Calculated properties

| compound | symmetry | method | E_f [eV/atom] |
|---|---|---|---|
| LiMgF₃ | Pm3̄m | r2SCAN meta-GGA | -3.01 |